Crystal & Symmetry & Method & Result \\
\hline
Ca$_6$PdBi$_2$ & P$\bar{6}$2m, hexagonal & r²SCAN+rVV10 & maximum ρλ over the transport axes 113 ×10⁻¹⁶ Ω m²; spin polarization of the current 8 % \\
MnCu$_4$In & P6$_3$mc, hexagonal & r2SCAN & intraband plasma frequency 4.69 eV; v$_F$,rms 6.57 ×10⁵ m/s; electrical resistivity times electron MFP 17.4 ×10⁻¹⁶ Ω m²; minimum unscreened plasma frequency 3.69 eV; maximum plasma energy ħω_p 5.11 eV; ρλ along the most favorable axis 15.3 ×10⁻¹⁶ Ω m² \\
Y$_2$Fe$_3$CoSi$_4$ & P$\bar{4}$m2, tetragonal & r2SCAN & electronic density of states at the Fermi level N(E$_F$) 0.49 per eV per atom \\
TlHgAsS$_3$ & Cmce, orthorhombic & r²SCAN+rVV10 shifted to the HSE06 gap & refractive index extrapolated to infinite wavelength 2.73; ε$_∞$ 7.46; index of refraction at 589 nm 3.02; double refraction at long wavelengths 0.025; birefringence at a wavelength of 589 nm 0.090; photon energy hν at the 1 per micron onset of direct absorption 2.49 eV \\
monoclinic germanium arsenide & - & r²SCAN+rVV10 & average Bader volume per Ge atom 19.6 Å^3; average Bader volume per As atom 27.5 Å^3 \\
BaY2Te4 & Cmcm & r²SCAN+rVV10 shifted to the HSE06 gap & calculated absorption onset relative to the band gap 0.67 eV; photon energy hν at the 10 per micron onset of direct absorption 2.70 eV; α$_{dir}$(589 nm) 2.2 per μm; limiting efficiency of a 0.5-micrometre-thick solar cell based on the direct absorption spectrum 14.8 % \\
MgHfPdCu & F-43m & r2SCAN & shear elastic modulus 46.8 GPa; modulus of elasticity 125 GPa; Poisson's ratio 0.34; D$_{calc}$ 9.43 g/cm³; K 127 GPa; universal anisotropy 0.52 \\
Ba$_2$Cu$_2$In & Cmmm, orthorhombic & r2SCAN & stiffness coefficient c$_{44}$ 22.4 GPa; stiffness coefficient c$_{55}$ 24.3 GPa; stiffness coefficient c$_{66}$ 22.0 GPa \\
Ni12AlAs3 & P4/mmm & r2SCAN & average Bader volume per Ni atom 10.9 Å^3; average Bader volume per Al atom 5.1 Å^3; average Bader volume per As atom 13.8 Å^3 \\
IrPtAl2 & P4/mmm & r2SCAN & D(E$_F$) with spin-orbit interaction 0.31 per eV per atom; binding energy per atom relative to free atoms (SOC included) 5.63 eV per atom \\
Mn$_2$OF$_3$ & Pnma, orthorhombic & r²SCAN+U & manganese 3d occupation number per atom 5.0; barycentre of the filled part of the Mn 3d band referenced to the valence band edge E$_v$ -3.05 eV; oxygen 2p occupation number per atom 5.1; barycentre of the filled part of the O 2p band referenced to the valence band edge E$_v$ -3.25 eV; fluorine 2p occupation number per atom 5.7; barycentre of the filled part of the F 2p band referenced to the valence band edge E$_v$ -4.96 eV \\
MnCo5Ga4 & P4/mmm & r2SCAN & ratio of absorption cross-section to particle volume for a small sphere suspended in water at wavelengths of 400 to 700 nm 15 μm²/μm³; ratio of absorption cross-section to particle volume for a small sphere suspended in water at wavelengths of 700 to 1350 nm 6.4 μm²/μm³ \\